orthorhombic Pt₆GeSi₂ [Fmmm], -0.8% biaxial strain in the (001) plane by PET-OMAD-S (machine-learned potential) -> E_strain 2.123 meV/atom, avg. in-plane stress (+ = tension) -2.628 GPa
trigonal K₃BiAs₆Se₁₂ [P3̄], +1% uniaxial strain along [1-100] by PET-OMAD-S+D3(BJ) (machine-learned potential) -> E_strain 0.311 meV/atom, stress along the uniaxial loading direction (positive for tension) 0.421 GPa
triclinic In₃Ga₃NP₄As [P1], -1.5% biaxial strain in the (010) plane by GGA-PBEsol -> E_strain 4.463 meV/atom, avg. in-plane stress (+ = tension) -2.266 GPa
C14 TiCr₂ [P6₃/mmc], -3% biaxial strain in the (0001) plane, other dimensions held by r²SCAN (remark: doubtful) -> E_strain 38.95 meV/atom
MnFe2Si [Fm-3m], +3% biaxial strain in the (001) plane, other dimensions held by MS-B86bl (remark: doubtful: the reference from which the result counts may be unsound) -> E_strain 18.56 meV/atom
monoclinic Cu₂HfSSe₂ [C2/m], +2.4% uniaxial strain along [010] by BEEF-vdW -> E_strain 3.044 meV/atom, stress along the uniaxial loading direction (positive for tension) 1.956 GPa
tetragonal FePd₄Ni₄ [I4/mmm], -3% biaxial strain in the (110) plane by EAM (force field) -> E_strain 11.42 meV/atom, avg. in-plane stress (+ = tension) -5.150 GPa
Rb2Ag2HfTe4 [C2/m], +2% biaxial strain in the (001) plane by PET-OMat-S (machine-learned potential) -> E_strain 4.484 meV/atom, avg. in-plane stress (+ = tension) 1.094 GPa
LaPdSi2 [Cmcm], +2.25% biaxial strain in the (001) plane by HSE06 -> E_strain 9.885 meV/atom, avg. in-plane stress (+ = tension) 3.540 GPa
tetragonal ordered CoGa₀.₈Al₀.₂ [P4/mmm], +1.5% uniaxial strain along [110] by r²SCAN -> E_strain 2.281 meV/atom, stress along the uniaxial loading direction (positive for tension) 4.066 GPa
hexagonal Zr₃O [P6₃22], +1.5% biaxial strain in the (11-20) plane by PET-MAD-S 1.6 (machine-learned potential) -> E_strain 5.198 meV/atom, avg. in-plane stress (+ = tension) 3.111 GPa
hexagonal ordered Ba₀.₅Sr₀.₅O [P6̄m2], +2% uniaxial strain along [11-20], other dimensions held by GGA-PBEsol -> E_strain 2.642 meV/atom, stress along the uniaxial loading direction (positive for tension) 2.508 GPa
rhombohedral KTcCl₆ [R3̄m], +3.38% shear strain between [1-100] and [11-20] by PET-MAD-S 1.6 (machine-learned potential) -> E_strain 0.250 meV/atom, τ 0.085 GPa
rhombohedral In₂Ga₃As₂Sb₃ [R3m], +1.6% biaxial strain in the (0001) plane by PET-OMAD-S+D3(BJ) (machine-learned potential) -> E_strain 4.528 meV/atom, avg. in-plane stress (+ = tension) 1.619 GPa
tetragonal BaLa₂O₂ [I4/mmm], +1% biaxial strain in the (110) plane by r²SCAN -> E_strain 1.155 meV/atom, avg. in-plane stress (+ = tension) 0.618 GPa
orthorhombic Ti₃MoCo₂Si₃ [Amm2], +1% biaxial strain in the (001) plane by MACE-MPA-0 (machine-learned potential) -> E_strain 2.602 meV/atom, avg. in-plane stress (+ = tension) 3.010 GPa